RPBE predicts that a 3-atom Ti cluster on bare TiN(111), ending in Ti (lowest form found, unreacted with the surface) (remark: the same calculation in r2SCAN+rVV10 missed its lab check; the program warned about an electronic state; the slab's magnetism may be an artefact) has an energy gain per atom on clustering of isolated adatoms (positive if clustering is favorable) of 0.26 eV and a reaction energy for cluster(N) → cluster(N−1) + isolated adatom, all adsorbed of 0.68 eV.

rev-vdW-DF2 gives a 2-atom Au cluster on CH₃-terminated Si(111), with one CH₃ per top-layer Si atom (lowest-lying isomer found, unreacted with the support) (remark: the same calculation in r2SCAN+rVV10 missed its lab check; may include a change of the surface itself) an energy gain per atom on clustering of isolated adatoms (positive if clustering is favorable) of 1.08 eV, a reaction energy for cluster(N) → cluster(N−1) + isolated adatom, all adsorbed of 2.16 eV, an E/atom above the bulk metal of 1.86 eV and a binding energy per atom relative to free atoms (positive = bound) of 1.51 eV.

RPBE gives palladium cluster (n = 6) on a bare theta-phase TaN(0001) substrate with an tantalum-terminated surface (lowest-lying isomer found, unreacted with the support) (remark: the same calculation in r2SCAN+rVV10 missed its lab check; a larger cell may hold a lower, longer shape) an energy gain per atom on clustering of isolated adatoms (positive if clustering is favorable) of -0.09 eV, a reaction energy for cluster(N) → cluster(N−1) + isolated adatom, all adsorbed of -0.33 eV, a binding energy per atom relative to free atoms (positive = bound) of 4.25 eV, an E_frag (4 + 2 atoms, fragments adsorbed) of -0.29 eV and an E_frag (3 + 3 atoms, fragments adsorbed) of -0.33 eV.

HSE06+D3(BJ)//r2SCAN+rVV10 predicts that a 2-atom Mo nucleus on low-cristobalite SiO₂(101) covered with 4.9 NH₂ per nm² (lowest-lying isomer found, unreacted with the support) (remark: the same calculation in r2SCAN+rVV10 missed its lab check; may include a change of the surface itself; the program warned about an electronic state; the surface is metastable, as it has a lower form) has an energy gain per atom on clustering of isolated adatoms (positive if clustering is favorable) of 1.26 eV and a reaction energy for cluster(N) → cluster(N−1) + isolated adatom, all adsorbed of 2.52 eV.